First-principles data

* La$_{2}$CoGeN (#11): r²SCAN net magnetization 0.16 T, degree of spin polarisation at the Fermi energy -51 %
* BaSrPd$_{2}$In$_{2}$ (#164): r²SCAN R(450 nm) 40 %, R(550 nm) 65 %, R(633 nm) 66 %, R(650 nm) 66 %